Relaxed structures from a DFT study of interstitial H near the interface of Si3N4 on Si(111)

They can include metastable forms and reference structures, such as a clean host or a free molecule. Learned potentials proposed many of the starting structures, and made any amorphous part.

A periodic cell (H26N83Si172, net moment 1 μB), relaxed in r2SCAN:
281
Lattice="11.5491 0 0 0 13.3358 0 -0.9832 0.6514 26.3475" pbc="T T T"
Si 1.603 3.397 0.502
Si 7.418 6.519 0.458
Si 11.135 6.697 0.475
Si 3.608 6.938 0.574
Si 11.213 0.318 0.736
Si 5.267 3.612 0.708
Si 1.78 10.194 0.665
Si 5.679 10.216 0.72
Si 3.486 0.196 0.772
Si 9.312 10.247 0.93
Si 9.339 3.392 0.994
Si 7.481 0.193 1.151
Si 1.636 5.699 1.182
Si 11.31 9.011 1.272
Si 7.466 8.864 1.391
Si 5.434 5.773 1.532
Si 3.677 9.111 1.463
Si 1.567 12.407 1.496
Si 3.478 2.392 1.574
Si 7.253 2.488 1.605
Si 9.314 5.673 1.591
Si 5.458 12.415 1.553
Si 11.316 2.42 1.721
Si 9.424 12.43 1.807
Si 1.664 5.7 3.667
Si 11.317 9.025 3.722
Si 7.441 8.99 3.795
Si 3.629 9.064 3.821
Si 3.55 2.399 3.918
Si 7.38 2.43 3.944
Si 9.346 5.721 3.931
Si 5.505 5.758 3.893
Si 1.624 12.407 3.868
Si 5.478 12.418 3.894
Si 11.297 2.391 4.029
Si 9.418 12.4 4.087
Si 1.685 7.913 4.534
Si 3.56 4.63 4.631
Si 9.394 7.958 4.616
Si 3.565 11.28 4.612
Si 7.416 11.255 4.601
Si 1.664 1.266 4.744
Si 5.479 1.296 4.708
Si 9.323 1.314 4.749
Si 7.412 4.634 4.711
Si 11.312 4.638 4.651
Si 5.518 7.963 4.676
Si 11.327 11.22 4.685
Si 1.69 7.915 6.929
Si -0.258 4.614 7.017
Si 3.586 4.606 7.017
Si 9.379 7.947 6.981
Si 5.513 7.96 7.028
Si -0.234 11.277 7.024
Si 3.588 11.28 6.954
Si 7.412 11.282 6.976
Si 1.675 1.277 7.089
Si 5.51 1.294 7.057
Si 9.334 1.289 7.097
Si 7.441 4.623 7.053
Si 1.689 10.148 7.713
Si 9.354 10.178 7.707
Si 1.654 3.515 7.841
Si 5.53 3.516 7.85
Si -0.235 6.83 7.752
Si 3.6 6.813 7.791
Si 7.44 6.848 7.779
Si 5.497 10.189 7.79
Si -0.264 13.517 7.836
Si 3.609 13.473 7.789
Si 9.357 3.503 7.858
Si 7.405 13.492 7.86
Si 1.691 10.181 10.037
Si 9.357 10.178 10.029
Si -0.23 6.817 10.101
Si 7.431 6.837 10.125
Si 3.633 13.456 10.121
Si 1.647 3.513 10.218
Si 5.575 3.508 10.234
Si 9.346 3.477 10.236
Si 3.631 6.787 10.159
Si 5.501 10.184 10.152
Si -0.253 13.549 10.208
Si 7.404 13.481 10.254
Si -0.245 9.074 10.706
Si 3.617 2.352 10.804
Si 3.562 9.025 10.822
Si 7.453 9.066 10.826
Si 9.361 5.734 10.861
Si 1.697 12.396 10.871
Si 9.378 12.364 10.873
Si 1.692 5.747 10.99
Si -0.277 2.438 11.104
Si 5.566 5.726 11.069
Si 5.48 12.353 11.094
Si 7.45 2.345 11.153
Si -0.271 9.079 12.993
Si 3.611 2.333 13.101
Si 3.481 9.046 13.135
Si 7.409 9.082 13.145
Si 9.346 5.812 13.181
Si 9.389 12.335 13.194
Si 1.679 12.456 13.211
Si 1.727 5.822 13.389
Si -0.306 2.568 13.537
Si 5.609 5.757 13.504
Si 5.409 12.289 13.528
Si 7.482 2.299 13.632
Si 3.62 4.524 13.934
Si 9.37 8.05 13.872
Si -0.188 11.251 13.881
Si 1.664 1.381 14.006
Si 5.441 8.104 13.988
Si 7.463 11.241 14.019
Si 1.537 8.074 14.076
Si -0.277 5.026 14.208
Si 3.39 11.119 14.166
Si 9.545 1.05 14.289
Si 5.339 1.175 14.304
Si 7.643 4.648 14.341
H 4.867 3.737 15.517
H 7.641 11.037 15.492
N 3.851 3.845 15.643
N 9.685 8.222 15.594
N 5.391 8.689 15.62
N 0.163 11.22 15.624
N 1.956 1.555 15.726
H 7.143 2.139 15.797
N -0.533 5.87 15.832
N 1.048 8.429 15.804
N 3.01 10.455 15.814
N 9.869 13.585 15.859
N 8.111 4.801 16.044
H 9.37 9.113 15.968
N 4.802 1.175 16.067
H 6.156 8.358 16.205
Si 3.401 2.164 16.331
Si -0.418 7.62 16.314
Si 1.34 10.107 16.323
H 1.454 0.96 16.395
Si 4.312 9.571 16.62
H -0.29 3.162 16.659
Si 9.738 5.008 16.656
Si -0.563 12.395 16.654
N 7.137 2.262 16.809
N 10.298 3.389 16.881
Si 8.795 13.35 17.199
Si 7.148 3.941 17.282
N 7.07 13.007 17.264
Si 5.973 1.127 17.38
Si 4.072 4.412 17.377
N 5.673 4.633 17.535
H 3.213 7.649 17.506
H 8.196 7.861 17.54
H 3.517 12.4 17.551
H 1.99 5.415 17.665
N 5.231 10.571 17.668
N 9.695 11.902 17.669
N 0.663 13.077 17.725
N 3.666 8.512 17.791
N 3.282 2.889 17.864
N 2.928 5.528 18.036
N 10.849 8.159 18.048
N 1.002 10.405 18.023
Si 6.626 11.498 18.03
H 0.262 0.526 18.237
N 9.585 5.807 18.176
Si 9.674 2.71 18.313
N 9.397 1.038 18.438
Si 9.286 7.434 18.408
N 7.862 10.358 18.529
N 3.228 12.162 18.495
N 8.194 3.602 18.658
Si 1.563 11.942 18.703
N 5.124 1.43 19.005
H 10.074 5.371 18.951
Si 0.094 9.343 19.04
Si 9.255 11.213 19.14
H 0.177 3.489 19.215
Si 4.461 11.158 19.168
Si 4.444 8.381 19.3
N 6.136 8.114 19.369
H 7.335 1.067 19.53
Si 3.757 2.547 19.456
N -0.585 2.876 19.475
N 5.893 12.073 19.466
Si 7.351 9.255 19.68
Si 3.062 5.583 19.764
Si 8.693 0.665 19.945
H 1.682 1.584 19.924
N 8.485 7.779 20.001
N 10.352 10.157 20.009
N 3.707 7.124 20.143
Si 7.799 4.179 20.186
Si 5.582 13.582 20.166
N 4.063 4.16 20.254
N 6.61 5.416 20.287
N 4.135 9.819 20.26
N 8.597 12.327 20.31
N 1.19 9.005 20.355
N 1.509 11.976 20.436
N 2.432 1.992 20.477
N 1.521 6.111 20.541
Si 6.835 7.016 20.474
Si 2.204 7.695 20.837
H 9.088 7.885 20.826
N 9.292 4.526 20.942
Si 10.375 3.148 21.049
N 9.161 1.81 21.161
N 6.77 3.239 21.232
Si 5.509 4.416 21.224
N 7.201 9.94 21.215
N 4.372 12.95 21.256
Si 1.362 10.497 21.372
N 6.564 0.656 21.56
Si 2.769 12.516 21.618
Si 7.745 11.551 21.716
N 0.362 3.914 21.804
Si 10.217 10.106 21.79
Si 0.672 5.577 21.924
Si 7.603 1.958 21.976
Si 3.774 9.657 22.034
N 6.527 7.361 22.142
Si 2.053 1.98 22.203
N 2.744 10.942 22.334
N 2.74 8.265 22.376
Si 9.425 5.05 22.53
N -0.835 6.208 22.536
N 0.153 10.448 22.519
Si 6.604 8.982 22.551
N 9.124 11.173 22.601
Si 5.486 13.14 22.569
N 2.417 13.691 22.749
N 9.612 8.702 22.759
N 5.177 4.998 22.86
N 6.534 11.9 23.007
H 2.62 5.504 23.116
N 5.082 9.562 23.066
N 0.581 1.913 23.191
N 3.318 2.709 23.235
N 8.052 5.517 23.322
N 1.699 5.904 23.293
N 9.946 3.601 23.379
Si 6.452 6.121 23.393
Si 0.098 3.523 23.503
N 7.803 1.903 23.669
Si 10.488 7.486 23.661
Si 1.984 7.563 23.784
Si 8.909 9.93 23.797
Si 3.286 1.085 24.019
Si 4.379 3.865 23.999
N 4.951 13.92 23.998
N 0.432 8.223 24.132
N 7.291 9.541 24.082
Si 5.947 10.665 24.078
Si 0.202 9.962 24.183
Si 6.346 1.534 24.561
Si 9.117 2.669 24.584
Si 0.573 1.702 24.902
N 5.595 2.997 24.857
N 10.18 10.181 24.903
Si 8.349 5.715 25.011
H 3.918 7.988 24.98
H 2.05 11.188 24.988
N 9.678 6.888 25.131
N 0.624 3.487 25.167
H 6.273 3.671 25.21
N 6.722 6.459 25.151
N 2.969 7.681 25.177
H 4.945 12.266 25.225
N 10.337 1.468 25.348
H 3.326 5.557 25.323
N 1.14 10.848 25.272
H 10.136 11.105 25.317
N 2.157 0.996 25.375
N 3.859 4.698 25.389
N 5.05 11.262 25.377
N 8.543 4.042 25.586
H 7.657 13.331 25.602
H 8.137 11.287 25.837
N 7.051 0.764 25.861

A periodic cell (H26N83Si172, charge -1), relaxed in r2SCAN:
281
Lattice="11.5491 0 0 0 13.3358 0 -0.9832 0.6514 26.3475" pbc="T T T"
Si 1.612 3.391 0.495
Si 7.427 6.51 0.452
Si 11.141 6.686 0.464
Si 3.614 6.926 0.563
Si 11.223 0.312 0.732
Si 5.275 3.603 0.704
Si 1.787 10.184 0.655
Si 5.681 10.211 0.715
Si 3.491 0.191 0.776
Si 9.319 10.24 0.923
Si 9.342 3.388 1
Si 7.492 0.186 1.147
Si 1.642 5.691 1.18
Si 11.317 9.002 1.263
Si 7.471 8.858 1.382
Si 5.442 5.764 1.528
Si 3.683 9.099 1.456
Si 1.572 12.396 1.492
Si 5.465 12.41 1.549
Si 3.485 2.387 1.577
Si 7.258 2.479 1.608
Si 9.321 5.668 1.593
Si 11.323 2.413 1.72
Si 9.433 12.421 1.806
Si 1.672 5.694 3.667
Si 11.326 9.016 3.718
Si 7.447 8.986 3.784
Si 3.637 9.053 3.815
Si 3.558 2.394 3.92
Si 7.387 2.423 3.945
Si 9.355 5.717 3.931
Si 5.513 5.75 3.89
Si 1.631 12.396 3.862
Si 5.485 12.414 3.89
Si 11.307 2.385 4.027
Si 9.427 12.394 4.085
Si 1.693 7.907 4.54
Si 3.566 4.625 4.641
Si 9.395 7.956 4.615
Si 3.572 11.271 4.611
Si 7.421 11.251 4.602
Si 1.671 1.255 4.745
Si 5.485 1.291 4.715
Si 7.42 4.629 4.717
Si 11.319 4.632 4.658
Si 5.527 7.957 4.678
Si 11.333 11.211 4.687
Si 9.331 1.309 4.753
Si 1.696 7.902 6.935
Si -0.247 4.614 7.024
Si 3.585 4.605 7.029
Si 9.381 7.942 6.975
Si 5.514 7.95 7.029
Si -0.231 11.268 7.026
Si 3.591 11.273 6.954
Si 7.413 11.277 6.976
Si 1.68 1.274 7.087
Si 5.514 1.291 7.063
Si 9.341 1.287 7.102
Si 7.447 4.618 7.06
Si 1.691 10.138 7.719
Si 9.352 10.173 7.709
Si -0.242 6.833 7.763
Si 3.606 6.809 7.824
Si 7.441 6.845 7.791
Si 5.498 10.181 7.795
Si -0.259 13.511 7.841
Si 3.61 13.467 7.796
Si 1.657 3.505 7.863
Si 5.531 3.516 7.865
Si 9.364 3.504 7.873
Si 7.408 13.49 7.868
Si 1.692 10.169 10.043
Si 9.36 10.17 10.032
Si -0.179 6.786 10.105
Si 7.427 6.821 10.139
Si 3.634 13.464 10.128
Si 1.653 3.567 10.235
Si 3.575 6.751 10.192
Si 5.49 10.177 10.158
Si -0.25 13.555 10.212
Si 5.571 3.51 10.253
Si 9.358 3.482 10.254
Si 7.406 13.481 10.263
Si -0.248 9.053 10.702
Si 3.604 2.362 10.817
Si 3.556 9.003 10.832
Si 7.446 9.061 10.825
Si 9.381 5.749 10.871
Si 1.697 12.389 10.866
Si 9.38 12.361 10.878
Si -0.258 2.447 11.115
Si 5.546 5.731 11.094
Si 5.475 12.352 11.106
Si 7.452 2.349 11.165
Si 1.671 5.747 11.161
Si -0.288 9.099 12.989
Si 3.638 2.312 13.111
Si 3.458 9.047 13.144
Si 7.386 9.074 13.142
Si 9.398 5.822 13.196
Si 9.383 12.35 13.202
Si 1.679 12.458 13.202
Si 5.638 5.728 13.534
Si 5.414 12.298 13.546
Si 7.482 2.309 13.647
Si -0.286 2.59 13.552
Si 1.897 5.826 13.892
Si 9.357 8.067 13.871
Si -0.195 11.268 13.877
Si 1.675 1.372 14.015
Si 5.42 8.086 13.991
Si 7.46 11.233 14.012
Si 3.747 4.416 14.076
Si 1.497 8.097 14.088
Si 3.392 11.123 14.165
Si 9.548 1.075 14.284
Si 5.334 1.175 14.333
Si 7.668 4.667 14.339
Si -0.231 5.079 14.259
H 2.094 5.932 15.443
H 7.638 11.027 15.484
N 9.652 8.282 15.59
N 5.387 8.709 15.613
N 0.159 11.262 15.62
N 1.972 1.445 15.724
N 3.662 3.8 15.681
H 7.077 2.154 15.79
N 0.998 8.491 15.806
N 3.001 10.469 15.817
N 10.927 5.927 15.855
H 9.357 9.191 15.937
N 9.852 13.6 15.856
N 4.788 1.158 16.073
N 8.073 4.811 16.052
H 6.157 8.385 16.196
Si 3.375 2.2 16.309
Si -0.455 7.662 16.313
Si 1.323 10.137 16.323
H 1.535 0.781 16.367
Si 4.3 9.576 16.617
H -0.3 3.222 16.665
Si 9.688 5.035 16.669
Si -0.576 12.421 16.656
N 7.143 2.245 16.804
N 10.273 3.415 16.858
Si 8.772 13.362 17.192
Si 7.097 3.933 17.273
Si 4.046 4.364 17.274
N 7.057 13.003 17.275
Si 5.951 1.13 17.372
H 3.235 7.63 17.482
H 8.183 7.874 17.548
N 5.638 4.612 17.573
H 2.036 5.517 17.601
H 3.519 12.439 17.58
N 5.223 10.569 17.674
N 9.68 11.909 17.66
N 0.653 13.076 17.74
N 3.659 8.504 17.783
N 3.262 2.841 17.887
N 2.951 5.493 18.037
N 0.99 10.422 18.029
Si 6.617 11.498 18.037
N 10.824 8.176 18.055
H 0.324 0.585 18.202
N 9.539 5.813 18.205
Si 9.652 2.717 18.279
N 9.393 1.043 18.428
Si 9.27 7.444 18.417
N 7.857 10.359 18.534
N 3.223 12.164 18.513
N 8.174 3.595 18.647
Si 1.555 11.953 18.715
N 5.141 1.421 19.021
H 10.032 5.374 18.974
Si 0.087 9.35 19.038
Si 9.251 11.218 19.133
H 0.156 3.525 19.154
Si 4.454 11.151 19.169
Si 4.436 8.369 19.291
Si 3.764 2.539 19.449
N -0.586 2.892 19.427
N 6.13 8.115 19.373
H 7.344 1.077 19.55
N 5.889 12.058 19.485
Si 3.075 5.563 19.737
Si 7.344 9.258 19.685
Si 8.704 0.668 19.938
H 1.631 1.735 19.918
N 8.475 7.788 20.013
N 10.349 10.167 20.013
N 3.707 7.114 20.143
Si 7.789 4.174 20.173
Si 5.588 13.574 20.173
N 4.059 4.146 20.278
N 6.61 5.414 20.302
N 4.127 9.808 20.258
N 8.601 12.331 20.31
N 1.185 9.002 20.354
N 2.439 1.961 20.494
N 1.518 6.105 20.529
Si 6.83 7.014 20.473
N 1.508 11.975 20.45
Si 2.202 7.683 20.823
H 9.078 7.893 20.836
N 9.284 4.514 20.938
Si 10.381 3.154 20.998
N 9.183 1.81 21.159
N 6.773 3.23 21.233
Si 5.503 4.405 21.221
N 7.199 9.943 21.221
N 4.376 12.96 21.275
Si 1.364 10.491 21.37
N 6.583 0.642 21.571
Si 2.773 12.511 21.623
Si 7.742 11.559 21.713
N 0.336 3.912 21.787
Si 10.214 10.114 21.786
Si 0.661 5.574 21.899
Si 7.618 1.956 21.969
Si 3.771 9.643 22.029
N 6.527 7.359 22.146
Si 2.073 1.951 22.207
N 2.746 10.931 22.337
N 2.734 8.252 22.372
Si 9.427 5.038 22.524
N 10.706 6.211 22.518
N 0.152 10.444 22.519
Si 6.604 8.979 22.55
N 9.12 11.178 22.605
Si 5.494 13.14 22.578
N 9.609 8.705 22.758
N 2.426 13.669 22.778
N 5.183 4.989 22.866
N 6.534 11.893 23.018
H 2.602 5.481 23.104
N 5.078 9.551 23.068
N 0.598 1.917 23.191
N 3.333 2.692 23.245
N 8.053 5.508 23.319
N 1.683 5.883 23.284
N 9.956 3.624 23.416
Si 6.454 6.114 23.386
Si 0.104 3.525 23.491
Si 10.483 7.481 23.647
N 7.817 1.907 23.667
Si 1.977 7.545 23.771
Si 8.906 9.93 23.794
Si 3.3 1.076 24.032
Si 4.39 3.855 23.998
N 4.967 13.915 24.017
N 0.428 8.211 24.13
N 7.289 9.536 24.087
Si 5.943 10.656 24.075
Si 0.2 9.95 24.176
Si 6.362 1.535 24.561
Si 9.125 2.674 24.589
Si 0.587 1.707 24.9
N 5.607 2.995 24.868
N 10.18 10.176 24.904
Si 8.351 5.705 25.002
H 3.913 7.969 24.962
H 2.048 11.182 24.971
N 9.681 6.878 25.125
N 0.639 3.486 25.164
H 6.29 3.672 25.207
N 6.727 6.452 25.15
N 2.967 7.66 25.167
H 4.944 12.261 25.22
H 3.335 5.549 25.32
N 1.144 10.834 25.265
H 10.143 11.103 25.31
N 2.165 0.994 25.386
N 10.35 1.469 25.351
N 3.863 4.688 25.389
N 5.049 11.257 25.376
N 8.535 4.039 25.597
H 7.674 13.333 25.599
H 8.146 11.287 25.834
N 7.075 0.77 25.862

A periodic cell (H26N83Si172, charge +1), relaxed in HSE06:
281
Lattice="11.5491 0 0 0 13.3358 0 -0.9832 0.6514 26.3475" pbc="T T T"
Si 1.613 3.392 0.495
Si 7.435 6.505 0.455
Si 11.144 6.687 0.466
Si 3.615 6.925 0.57
Si 11.224 0.313 0.724
Si 5.284 3.602 0.7
Si 1.782 10.183 0.652
Si 5.69 10.208 0.71
Si 3.491 0.189 0.769
Si 9.32 10.235 0.924
Si 9.355 3.385 0.988
Si 7.49 0.186 1.147
Si 1.644 5.69 1.184
Si 11.316 9 1.258
Si 7.476 8.85 1.385
Si 5.446 5.763 1.525
Si 3.685 9.103 1.45
Si 1.573 12.397 1.487
Si 5.467 12.406 1.546
Si 3.49 2.387 1.565
Si 7.267 2.481 1.599
Si 9.329 5.663 1.588
Si 11.331 2.41 1.714
Si 9.434 12.422 1.796
Si 1.675 5.694 3.664
Si 11.328 9.017 3.713
Si 7.452 8.984 3.787
Si 3.64 9.058 3.81
Si 3.562 2.394 3.91
Si 7.392 2.424 3.938
Si 9.357 5.715 3.927
Si 5.517 5.751 3.887
Si 1.633 12.399 3.859
Si 5.488 12.412 3.885
Si 11.31 2.384 4.022
Si 9.431 12.393 4.077
Si 1.696 7.909 4.53
Si 3.571 4.624 4.629
Si 11.322 4.631 4.648
Si 9.401 7.952 4.615
Si 3.574 11.275 4.608
Si 7.425 11.25 4.593
Si 1.675 1.26 4.739
Si 5.489 1.292 4.703
Si 9.334 1.307 4.742
Si 7.422 4.628 4.711
Si 5.527 7.959 4.672
Si 11.336 11.211 4.681
Si 1.699 7.912 6.924
Si -0.249 4.61 7.013
Si 3.594 4.603 7.016
Si 9.382 7.943 6.979
Si 5.521 7.959 7.024
Si -0.228 11.271 7.02
Si 3.596 11.278 6.952
Si 7.417 11.278 6.968
Si 1.683 1.273 7.084
Si 5.518 1.291 7.053
Si 9.343 1.284 7.09
Si 7.449 4.618 7.054
Si -0.231 6.83 7.747
Si 1.695 10.145 7.713
Si 9.356 10.176 7.707
Si 1.66 3.511 7.842
Si 3.609 6.811 7.794
Si 7.44 6.843 7.789
Si 5.502 10.188 7.795
Si -0.258 13.514 7.835
Si 3.615 13.474 7.795
Si 5.535 3.514 7.856
Si 9.366 3.499 7.859
Si 7.41 13.488 7.859
Si 1.696 10.177 10.035
Si 9.355 10.178 10.03
Si -0.231 6.822 10.093
Si 7.423 6.831 10.139
Si 3.637 13.462 10.129
Si 1.652 3.514 10.219
Si 5.578 3.509 10.244
Si 9.357 3.476 10.235
Si 3.635 6.788 10.164
Si 5.501 10.188 10.159
Si -0.25 13.549 10.206
Si 7.406 13.48 10.252
Si -0.247 9.078 10.71
Si 3.619 2.359 10.829
Si 3.564 9.025 10.834
Si 7.45 9.066 10.837
Si 9.363 5.737 10.861
Si 1.698 12.393 10.868
Si 9.379 12.366 10.878
Si 1.684 5.755 10.982
Si -0.27 2.439 11.117
Si 5.554 5.721 11.106
Si 5.478 12.362 11.11
Si 7.457 2.344 11.151
Si -0.271 9.081 12.998
Si 3.618 2.344 13.132
Si 3.485 9.047 13.148
Si 9.368 5.81 13.179
Si 7.409 9.083 13.155
Si 9.388 12.341 13.198
Si 1.678 12.44 13.204
Si 1.763 5.824 13.366
Si 5.405 12.319 13.548
Si 7.495 2.307 13.623
Si -0.287 2.564 13.557
Si 5.637 5.751 13.562
Si 9.375 8.046 13.876
Si -0.196 11.252 13.891
Si 1.674 1.348 14.027
Si 3.66 4.517 13.987
Si 5.443 8.107 14.01
Si 7.457 11.251 14.019
Si 1.535 8.075 14.078
Si -0.252 5.031 14.206
Si 3.393 11.12 14.176
Si 9.546 1.054 14.299
Si 5.353 1.227 14.315
Si 7.665 4.645 14.333
H 7.638 11.056 15.488
N 9.683 8.205 15.594
N 5.394 8.717 15.628
N 0.149 11.222 15.627
N 1.963 1.426 15.748
N 3.326 3.935 15.701
H 7.178 2.072 15.793
H 2.319 4.091 15.789
N -0.521 5.859 15.828
N 1.042 8.429 15.797
N 3.002 10.457 15.815
N 9.845 13.58 15.861
N 8.121 4.788 16.026
H 9.363 9.089 15.975
N 4.824 1.292 16.059
H 6.166 8.408 16.211
Si -0.418 7.614 16.316
Si 1.329 10.108 16.323
H 1.485 0.792 16.401
Si 3.356 2.146 16.353
Si 4.303 9.58 16.633
H -0.295 3.149 16.686
Si 9.74 5.001 16.653
Si -0.59 12.388 16.664
N 7.226 2.204 16.802
N 10.291 3.382 16.882
Si 7.145 3.901 17.225
Si 8.765 13.369 17.205
Si 4.014 4.378 17.341
N 7.042 13.006 17.271
Si 5.982 1.152 17.39
N 5.623 4.516 17.353
H 3.232 7.641 17.513
H 8.196 7.886 17.536
H 3.504 12.365 17.551
H 2.009 5.546 17.694
N 5.216 10.575 17.687
N 9.664 11.909 17.669
N 0.642 13.06 17.73
N 3.665 8.511 17.796
N 3.251 2.861 17.888
N 10.85 8.155 18.043
N 0.991 10.403 18.02
Si 6.613 11.501 18.047
N 2.948 5.523 18.07
H 0.256 0.52 18.233
N 9.581 5.812 18.161
Si 9.65 2.707 18.311
N 9.394 1.033 18.449
Si 9.282 7.439 18.399
N 7.85 10.358 18.53
N 3.216 12.156 18.5
N 8.168 3.61 18.636
Si 1.551 11.936 18.71
N 5.133 1.44 19.007
H 10.026 5.364 18.953
Si 0.087 9.342 19.04
Si 9.24 11.213 19.142
H 0.131 3.529 19.199
Si 4.449 11.162 19.186
Si 4.44 8.39 19.308
N 6.129 8.112 19.372
H 7.327 1.071 19.531
Si 3.762 2.549 19.469
N -0.603 2.887 19.464
N 5.885 12.07 19.484
Si 7.347 9.249 19.678
Si 3.077 5.588 19.785
H 1.645 1.714 19.928
Si 8.684 0.661 19.952
N 8.478 7.776 19.993
N 10.344 10.154 20.004
Si 7.793 4.178 20.174
N 3.707 7.136 20.159
Si 5.584 13.586 20.168
N 4.077 4.163 20.252
N 6.601 5.413 20.265
N 4.125 9.819 20.269
N 8.585 12.323 20.315
N 1.185 9.005 20.352
N 1.507 11.969 20.44
N 2.44 1.994 20.495
Si 6.832 7.012 20.473
N 1.532 6.112 20.552
Si 2.201 7.7 20.843
H 9.079 7.884 20.816
N 9.284 4.527 20.931
Si 10.366 3.152 21.04
N 9.158 1.814 21.159
N 6.774 3.243 21.228
Si 5.516 4.417 21.225
N 7.202 9.928 21.213
N 4.367 12.963 21.254
Si 1.36 10.49 21.372
N 6.563 0.663 21.561
Si 2.765 12.517 21.617
Si 7.738 11.538 21.712
N 0.344 3.918 21.795
Si 10.211 10.099 21.785
Si 0.665 5.577 21.921
Si 7.605 1.963 21.976
Si 3.765 9.654 22.038
N 6.533 7.349 22.142
Si 2.071 1.972 22.214
N 2.74 10.944 22.334
N 2.718 8.273 22.385
Si 9.429 5.043 22.522
N -0.84 6.208 22.529
Si 6.602 8.973 22.545
N 0.146 10.438 22.516
N 9.119 11.165 22.597
Si 5.485 13.142 22.565
N 9.609 8.698 22.755
N 2.427 13.688 22.761
N 5.193 4.987 22.866
N 6.526 11.891 22.992
H 2.598 5.485 23.138
N 5.079 9.551 23.061
N 0.6 1.924 23.191
N 3.333 2.702 23.248
N 8.061 5.511 23.322
N 1.681 5.896 23.297
N 9.947 3.595 23.371
Si 6.463 6.112 23.394
Si 0.099 3.526 23.494
N 7.806 1.904 23.669
Si 10.48 7.48 23.657
Si 1.967 7.553 23.785
Si 8.903 9.922 23.788
Si 3.298 1.084 24.026
Si 4.397 3.856 24.004
N 4.961 13.911 24.004
N 0.42 8.214 24.136
N 7.285 9.537 24.073
Si 5.944 10.658 24.065
Si 0.184 9.949 24.177
Si 6.355 1.526 24.562
Si 9.126 2.666 24.58
Si 0.587 1.714 24.9
N 5.6 2.984 24.877
N 10.165 10.166 24.906
Si 8.36 5.704 25.006
H 3.89 8.009 24.969
H 2.015 11.204 24.961
N 9.684 6.877 25.133
N 0.625 3.493 25.162
H 6.281 3.656 25.224
N 6.739 6.452 25.153
N 2.962 7.657 25.176
H 4.949 12.255 25.216
N 10.352 1.472 25.346
H 3.396 5.586 25.319
N 1.125 10.834 25.266
H 10.125 11.09 25.316
N 2.163 0.999 25.38
N 3.886 4.703 25.389
N 5.063 11.254 25.374
N 8.556 4.037 25.586
H 7.661 13.319 25.605
H 8.142 11.273 25.834
N 7.065 0.758 25.861
